elementary step cyclo[C(CH2CH3)(O)CHCHCHCHCH]* + O* -> cyclo[C(CH2CH3)(O)CHCCHCHCH]* + OH* on the Ru(0001) surface by harmonic transition-state theory on optB88-vdW//rev-vdW-DF2 (remark: the same calculation in rev-vdW-DF2 missed its lab check on barriers) => log10 of the forward rate constant in s⁻¹ (200 °C, per site at unit coverages) -4.5, log10 of the forward rate constant in s⁻¹ (300 °C, per site at unit coverages) -1.4, log10 of the forward rate constant in s⁻¹ (400 °C, per site at unit coverages) 0.8, log10 of the backward rate constant in s⁻¹ (300 °C, per site at unit coverages) 7.0
dissociation of adsorbed SiHCl2 into SiHCl* and Cl* on Si-terminated Mo3Si(110) by harmonic transition-state theory on optB88-vdW//rev-vdW-DF2 (remark: the same calculation in rev-vdW-DF2 missed its lab check on barriers) => log10 of the forward rate constant in s⁻¹ (200 °C) 10.3, log10 of the forward rate constant in s⁻¹ (300 °C) 10.7, log10 of the forward rate constant in s⁻¹ (400 °C) 10.9, log10 of the backward rate constant in s⁻¹ (300 °C, per site at unit coverages) 10.6
the reaction HCN* → CN* + H* on Al/Sc-terminated Al3Sc(111) by harmonic transition-state theory on optB88-vdW//rev-vdW-DF2 (remark: the same calculation in rev-vdW-DF2 missed its lab check on barriers) => log10 of the forward rate constant in s⁻¹ (200 °C) 2.7, log10 of the forward rate constant in s⁻¹ (300 °C) 4.6, log10 of the forward rate constant in s⁻¹ (400 °C) 5.9, log10 of the reaction probability per collision from the gas (300 °C) 0.0
Rh(C2H5)Cl2* → RhCl2* + C2H5* on Rh(111) by harmonic transition-state theory on RPBE//rev-vdW-DF2 => log10 of the forward rate constant in s⁻¹ (200 °C) 4.7, log10 of the forward rate constant in s⁻¹ (300 °C) 6.0, log10 of the forward rate constant in s⁻¹ (400 °C) 6.9, log10 of the backward rate constant in s⁻¹ (300 °C, per site at unit coverages) 5.4
decomposition of surface-bound SiHF2 to surface-bound SiF2 and hydrogen adatom on Ir(111) by harmonic transition-state theory on RPBE//rev-vdW-DF2 (remark: the saddle is mainly another motion than the bond's breaking) => log10 of the forward rate constant in s⁻¹ (200 °C) 11.6, log10 of the forward rate constant in s⁻¹ (300 °C) 11.7, log10 of the forward rate constant in s⁻¹ (400 °C) 11.8, log10 of the backward rate constant in s⁻¹ (300 °C, per site at unit coverages) 3.6
reaction MoH2Cp2* → MoHCp2* + H* on Mo(110) precovered with 11.4 H per nm², in-plane cell area 1.75 nm² by harmonic transition-state theory on r2SCAN+rVV10//rev-vdW-DF2 (remark: the same calculation in rev-vdW-DF2 missed its lab check on clean surfaces' barriers; an adsorbed state may be short-lived; may be too fast, as any rise to the separated fragments isn't counted) => log10 of the forward rate constant in s⁻¹ (200 °C) 9.2, log10 of the forward rate constant in s⁻¹ (300 °C) 9.9, log10 of the forward rate constant in s⁻¹ (400 °C) 10.5
the reaction Ru(acac)2(CO)2* → Ru(acac)2(CO)* + CO* on Ru/Si-terminated CsCl-type RuSi(110), acac: acetylacetonate by harmonic transition-state theory on optB88-vdW//rev-vdW-DF2 (remark: the same calculation in rev-vdW-DF2 missed its lab check on barriers) => log10 of the forward rate constant in s⁻¹ (200 °C) 9.5, log10 of the forward rate constant in s⁻¹ (300 °C) 10.0, log10 of the forward rate constant in s⁻¹ (400 °C) 10.4, log10 of the backward rate constant in s⁻¹ (300 °C, per site at unit coverages) -2.5, log10 of the reaction probability per collision from the gas (300 °C) -1.7
splitting of chemisorbed WOF into adsorbed WO and a fluorine adatom on Si-terminated WSi2(112) with the tetragonal structure by harmonic transition-state theory on optB88-vdW//rev-vdW-DF2 (remark: the same calculation in rev-vdW-DF2 missed its lab check on barriers) => log10 of the forward rate constant in s⁻¹ (200 °C) 3.2, log10 of the forward rate constant in s⁻¹ (300 °C) 4.8, log10 of the forward rate constant in s⁻¹ (400 °C) 6.0, log10 of the backward rate constant in s⁻¹ (300 °C, per site at unit coverages) 1.3